First-principles data

IrAl31Sb8As24 [R3m] by HSE06 hybrid DFT → calculated band gap 0.77 eV
ZrSnTe4 [Cmc21] by HSE06 hybrid DFT → calculated minimum vertical gap between the valence and conduction bands 0.70 eV, calculated band gap with SOC 0.50 eV
Nb8RhCo7La8Ca8O48 [P1] by r²SCAN+U → density 5.76 g cm⁻³, formation energy ΔEcp relative to the most competing phases 15 meV/atom
barium strontium tungsten oxide Ba2SrWO6 [C2/m] by HSE06 hybrid DFT → average volume per atom 15.8 Å³/atom
Sm-Rh compound SmRh3 [P63/mmc] by r2SCAN meta-GGA → average volume per atom 17.4 Å³/atom
RbSc3Te4 [P63/mmc], (0001) surface by r2SCAN meta-GGA → work function φ 1.85 eV
benitoite-type BaSi4O9, (11-22)-oriented surface by r2SCAN meta-GGA → ionisation energy 6.69 eV
InSbTe3 [R3m] by r²SCAN+rVV10 → density 6.40 g cm⁻³, formation energy ΔEcp relative to the most competing phases 15 meV/atom, cohesive energy of the solid 2.85 eV atom⁻¹
yttrium gallium oxide Y4Ga2O9 [P21/c] by HSE06 hybrid DFT → magnetic moment 0.00 μ_B/atom
Tb-Ni-Al compound Tb2Ni2Al [Immm] by r2SCAN meta-GGA → bulk modulus K 96 GPa
Sb3O4F [P2/c], (100)-oriented surface by r²SCAN+rVV10 (remark: may be polar) → specific surface energy 1.10 J m-2
magnesium titanium oxide MgTi2O4 [I41/a], (110)-oriented surface by r²SCAN+U → H adsorption energy at an anion site 0.52 eV
GdCuGe [P63/mmc] by r2SCAN meta-GGA (remark: the magnetic order is undecided) → magnetic moment 2.36 μ_B/atom
cuprite (Cu2O) by an optimally tuned hybrid (PBE-based, with a spin-orbit correction) → calculated Eg,dir − Eg,fund (OT hybrid functional) 0.00 eV
ZnHg7Cs16I8Br24 [Cm], (001)-oriented surface by r2SCAN meta-GGA → specific surface energy 0.07 J m-2
RbFeF3 [Cmmm] by r²SCAN+U → density 4.54 g cm⁻³, formation energy ΔEcp relative to the most competing phases 6 meV/atom
Ba2PtCu [R3m] by r2SCAN meta-GGA → E_form -0.49 eV atom⁻¹
titanium molybdenum carbide TiMo2C2 [C2/c] by r²SCAN+rVV10 → E_form -0.42 eV atom⁻¹
Sc-Os-Ir compound Sc2OsIr [Fm-3m], (110)-oriented surface by DFT (PBEsol) → work function φ 4.26 eV
defect chalcopyrite Ga2MnSe4, gap: G0W0, wavelength: 589, thickness: 500 by an independent-particle absorption spectrum (r²SCAN, shifted to G0W0's gap) → calculated blueshift of the optical absorption onset from the electronic band gap 0.07 eV, refractive index at 589 nm 2.60, optical anisotropy Δn (589 nm) 0.009
calcium cadmium selenide CaCd3Se4 [P-43m] by r²SCAN+rVV10 → bulk modulus K 48 GPa
Sr2As2S5 [Pca21] by the study of doping limits (r²SCAN+rVV10, against HSE06's band edges) → n-type doping limit below the CBM 0.46 eV, p-type doping limit relative to the valence band maximum -0.22 eV, lower of the two doping limits, each measured into the gap from its band edge -0.22 eV
Mg-Ti-Ga compound MgTiGa2 [P4/mmm], (100)-oriented surface by r2SCAN meta-GGA → specific surface energy 1.19 J m-2
Zn2Si2As3P [C2] by the study of doping limits (r²SCAN, against HSE06's band edges) → n-type doping limit below the CBM 0.33 eV, p-type doping limit relative to the valence band maximum -0.28 eV, higher of the two doping limits, each measured into the gap from its band edge 0.33 eV